First-principles data

* Ag$_{2}$GeS$_{3}$ (110) (Cmc2$_{1}$), GeS$_{2}$-terminated, with Ag beneath: r2SCAN shift of the outer Ge atoms toward the vacuum, relative to the slab midplane -0.49 Å
* Cd$_{2}$ZnTe$_{2}$Se (100) (Cmc2$_{1}$), CdTe-terminated, with ZnSe beneath: r2SCAN+rVV10 shift of the outer Te atoms toward the vacuum, relative to the slab midplane 0.23 Å, shift of the outer Cd atoms toward the vacuum, relative to the slab midplane -0.55 Å
* Ba8Bi4OF2 (I4/mmm), (101) surface, ending in half a plane of BaO over Ba: r2SCAN+rVV10 shift of the outer Ba atoms toward the vacuum, relative to the slab midplane 0.06 Å, shift of the outer O atoms toward the vacuum, relative to the slab midplane -0.13 Å
* α-Bi$_{2}$Mo$_{3}$O$_{12}$ (001), O-terminated, with Bi (out of BiO), O (out of BiO), O, MoO$_{2}$ and O beneath: r2SCAN shift of the outer O atoms toward the vacuum, relative to the slab midplane -0.11 Å
* Cu2TiTe3 (C2/m), (010) surface, ending in Cu2TiTe3 over Cu2TiTe3: r2SCAN shift of the outer Cu atoms toward the vacuum, relative to the slab midplane -0.39 Å, shift of the outer Ti atoms toward the vacuum, relative to the slab midplane -0.61 Å
* BaCuO$_{2}$ (110) (Cmcm), Ba-terminated, with O beneath: r2SCAN shift of the outer Ba atoms toward the vacuum, relative to the slab midplane -0.19 Å
* La$_{5}$ZnTe$_{4}$ (310) (I4/m), La$_{5}$ZnTe$_{4}$-terminated, with La$_{5}$ZnTe$_{4}$ beneath: r2SCAN+rVV10 shift of the outer Te atoms toward the vacuum, relative to the slab midplane 0.22 Å, shift of the outer Zn atoms toward the vacuum, relative to the slab midplane -0.14 Å
* CaPtGa$_{2}$ (021) (Cmcm), Ca-terminated, with Ga beneath: r2SCAN shift of the outer Ca atoms toward the vacuum, relative to the slab midplane -0.09 Å
* Sr$_{9}$Cu$_{2}$Zn$_{4}$O$_{14}$ (100) (C2/m), O-terminated, with SrO$_{2}$ beneath: r2SCAN shift of the outer O atoms toward the vacuum, relative to the slab midplane 0.02 Å
* PtAg$_{3}$ (111) (Pm$\bar{3}$m), PtAg$_{3}$-terminated, with PtAg$_{3}$ beneath: r2SCAN shift of the outer Pt atoms toward the vacuum, relative to the slab midplane -0.10 Å, shift of the outer Ag atoms toward the vacuum, relative to the slab midplane 0.03 Å
* Ca$_{3}$Sn$_{2}$O$_{7}$ (110) (Cmc2$_{1}$), terminated by O (out of CaO), with Ca (out of CaO) and SnO$_{2}$ beneath: r2SCAN shift of the outer O atoms toward the vacuum, relative to the slab midplane -0.30 Å
* wollastonite (CaSiO$_{3}$) (P$\bar{1}$), (010) surface, Si-terminated, with CaO beneath: r2SCAN shift of the outer Si atoms toward the vacuum, relative to the slab midplane -0.46 Å
* NaCl-type HfC (100), HfC-terminated, with HfC beneath: r2SCAN shift of the outer Hf atoms toward the vacuum, relative to the slab midplane -0.08 Å, shift of the outer C atoms toward the vacuum, relative to the slab midplane -0.01 Å
* K3SmAs2S8 (11-1) surface (C2/c, no. 15), outermost layer K, subsurface a half layer of K and 3 S: r2SCAN+rVV10 shift of the outer K atoms toward the vacuum, relative to the slab midplane -0.29 Å
* Bi$_{2}$(SeO$_{3}$)$_{2}$(SeO$_{4}$) (C2/c), (310) surface, Bi-terminated, with BiO$_{3}$ beneath: r2SCAN shift of the outer Bi atoms toward the vacuum, relative to the slab midplane -0.47 Å
* La2MnIr3 (R-3m), (0001) surface, ending in half a plane of Mn over La: r2SCAN shift of the outer Mn atoms toward the vacuum, relative to the slab midplane -0.18 Å